Computed values

a-InGaZnO4 (low density, 5.24 g/cc), Ga atom (neighbours O at 1.81, 1.82 and 1.85 Å; nearest metal Ga at 3.12 Å; 1.74 Å from the defect) with the most spin in its sphere at an O vacancy (charge +1; the missing O was bonded to 2 Ga and 2 Zn; nearest metals Ga at 1.7 Å, Ga at 1.9 Å, Zn at 2.5 Å, Zn at 3.3 Å and Zn at 3.7 Å) by HSE06 on r²SCAN geometries (remark: not checked against measurements; a learned potential made the glass; this method's Ga and In couplings were 30 to 70% too small in two measured radicals; the isotropic part lacks core polarization; this form is never the stable one in HSE06) → isotropic hyperfine coupling a_iso of gallium-69 1016 MHz, ⁶⁹Ga hyperfine tensor principal component with the smallest absolute value 958 MHz, gallium-69 principal hyperfine parameter A of intermediate magnitude 962 MHz, largest-magnitude ⁶⁹Ga A-tensor principal component 1128 MHz
Ga2O3 (amorphous), Ga atom (neighbours O at 1.82, 1.92, 1.94 and 1.95 Å; H at 1.77 Å; nearest metal Ga at 3.10 Å; 1.77 Å from the defect) at interstitial H (charge 0; as H on metal; nearest metals Ga at 1.8 Å, Ga at 2.3 Å, Ga at 2.7 Å, Ga at 3.0 Å and Ga at 3.0 Å) by LAK on r²SCAN geometries (remark: a learned potential made the glass; the isotropic part lacks core polarization; this form is never the stable one in HSE06) → isotropic hyperfine coupling a_iso of gallium-69 -111 MHz, ⁶⁹Ga hyperfine tensor principal component with the smallest absolute value -84.0 MHz, gallium-69 principal hyperfine parameter A of intermediate magnitude -123 MHz, largest-magnitude ⁶⁹Ga A-tensor principal component -125 MHz
In-Ga-O in the amorphous phase (In:Ga at. ratio 1:5), Ga atom (neighbours O at 1.85, 1.90, 1.99, 2.04 and 2.29 Å; H at 1.84 Å; nearest metal Ga at 2.77 Å; 1.84 Å from the defect) with the most spin in its sphere at an O vacancy holding two H (charge +1; as H2; the missing O was bonded to 3 Ga; nearest metals Ga at 2.2 Å, Ga at 2.2 Å, Ga at 2.5 Å, In at 3.5 Å and Ga at 3.7 Å) by LAK on r²SCAN geometries (remark: not checked against measurements; a learned potential made the glass; it may ionize in a larger cell; the isotropic part lacks core polarization; this form is never the stable one in HSE06) → isotropic hyperfine coupling a_iso of gallium-69 1261 MHz, ⁶⁹Ga hyperfine tensor principal component with the smallest absolute value 1214 MHz, gallium-69 principal hyperfine parameter A of intermediate magnitude 1220 MHz, largest-magnitude ⁶⁹Ga A-tensor principal component 1349 MHz
Ga-Zn-O in the amorphous phase (Ga:Zn at. ratio 1:1), Ga atom (neighbours O at 1.81, 1.84, 1.84 and 1.85 Å; nearest metal Ga at 2.97 Å; 3.82 Å from the defect) at an O vacancy (charge +1; the missing O was bonded to 2 Ga and 1 Zn; nearest metals Ga at 1.8 Å, Ga at 1.9 Å, Zn at 2.6 Å, Ga at 3.5 Å and Ga at 3.8 Å) by HSE06 on r²SCAN geometries (remark: not checked against measurements; a learned potential made the glass; this method's Ga and In couplings were 30 to 70% too small in two measured radicals; the isotropic part lacks core polarization; this form is never the stable one in HSE06) → isotropic hyperfine coupling a_iso of gallium-69 -12.9 MHz, ⁶⁹Ga hyperfine tensor principal component with the smallest absolute value -12.4 MHz, gallium-69 principal hyperfine parameter A of intermediate magnitude -12.8 MHz, largest-magnitude ⁶⁹Ga A-tensor principal component -13.5 MHz
Ga-Zn-O in the amorphous phase (Ga:Zn at. ratio 5:1), Ga atom (neighbours O at 1.80, 1.83 and 1.84 Å; nearest metal Ga at 2.51 Å; 4.83 Å from the defect) with the most spin in its sphere at an O vacancy holding one H (charge 0; as H on metal; the missing O was bonded to 3 Ga; nearest metals Ga at 1.7 Å, Ga at 1.8 Å, Ga at 2.4 Å, Ga at 3.4 Å and Ga at 3.7 Å) by r2SCAN (remark: not checked against measurements; a learned potential made the glass; this method's Ga and In couplings were 30 to 70% too small in two measured radicals; the isotropic part lacks core polarization; this form is never the stable one in HSE06) → isotropic hyperfine coupling a_iso of gallium-69 1101 MHz, ⁶⁹Ga hyperfine tensor principal component with the smallest absolute value 1024 MHz, gallium-69 principal hyperfine parameter A of intermediate magnitude 1026 MHz, largest-magnitude ⁶⁹Ga A-tensor principal component 1254 MHz